(114)-oriented VNi₁₂CuZn₂ surface in P4/mmm; r2SCAN meta-GGA (remark: on (114), next to Ni and V); dissociation barrier of adsorbed N₂ (r2SCAN) 0.84 eV; E_a(N₂(g) dissociative adsorption, r2SCAN) 0.21 eV; r²SCAN co-adsorption energy of adjacent N₂ fragments -0.57 eV; r²SCAN transition state energy for dissociative chemisorption of N₂ 0.21 eV